Crystal & Symmetry & Case & Functional & Result \\
\hline
Y-Sc-Ru-Ag compound YScRuAg & P4mm & (1 1 0) facet, d$_{slab}$ = 4.7 Å & DFT-PBEsol & surface energy γ 1.30 J m⁻² \\
In8SeS7 & Pm & - & GAM & theoretical width of the largest electronic gap close to E$_{F}$ 1.483 eV; theoretical occupied-unoccupied gap 1.483 eV \\
Ba3PtAs4 & Immm & neutral He interstitial, 40-atom cell & DFT-r2SCAN & theoretical occupied-unoccupied gap 0.000 eV \\
Zr-Rh-Al compound Zr$_{6}$RhAl$_{2}$ & P$\bar{6}$2m & $\mathrm{Zr_{Al}}^{0}$ defect, 27-atom host supercell, chemical potentials taken from the elemental phases & DFT-r2SCAN & formation energy 1.36 eV \\
rhombohedral BiFeO3 & R3c & Ta substituting for Bi, 1 in 8 & DFT-HSE06 & theoretical width of the largest electronic gap close to E$_{F}$ 1.742 eV; theoretical occupied-unoccupied gap 0.145 eV; total spin magnetic moment of the cell 2 μ_B; highest spin moment of any atom 4.055 μ_B \\
Na2Li2PbSb2 & - & (10-11) film, about 8 Å thick (on the ordered crystal's own axes), with Ag for the outermost Li & WC & ionization potential 3.74 eV \\
Ta$_{3}$VO$_{10}$ (tantalum vanadium oxide) & P1 & - & DFT-r2SCAN & mean nearest-neighbour (NN) distance of vanadium for a coordination number of 6 1.920 Å \\
La$_{2}$Sc$_{4}$Ge$_{3}$O$_{2}$ & I4/mmm & (1 0 1) facet, d$_{slab}$ = 8.4 Å & r²SCAN+rVV10 & surface energy γ 1.40 J m⁻² \\